Compound & Symmetry & Theory & Energy of the first plasmon for the polarisation of highest conductivity or averaged over polarisations [eV] \\
\hline
BaPtBi & P-6m2 & r²SCAN+rVV10, for the best-conducting or the mean polarisation & 2.79 \\